DFT results

[DFT (r2SCAN)] Cu₁₉Ge₁₆ (copper germanide) (P1): ΔH_f = 0.11 eV atom⁻¹
[DFT (r2SCAN)] ScMnCuSi₂ (scandium manganese copper silicide) (I4̄m2): ΔH_f = -0.51 eV atom⁻¹
[DFT (r2SCAN)] BaIrO₃ (barium iridium oxide) (P6₃/mmc): ΔH_f = -1.81 eV atom⁻¹
[DFT (r2SCAN)] ScWB4 (P6/mmm): ΔH_f = -0.63 eV atom⁻¹
[r2SCAN+rVV10] C13H15N3O2S (P-1): ΔH_f = -0.11 eV atom⁻¹
[r2SCAN+rVV10] intermetallic In₅Bi₂ (C2/m): ΔH_f = 0.02 eV atom⁻¹
[r2SCAN+rVV10] La₄Te₃ (lanthanum telluride) (I4̄3d): ΔH_f = -1.55 eV atom⁻¹
[DFT (r2SCAN)] La3YAl8 (R3m): ΔH_f = -0.54 eV atom⁻¹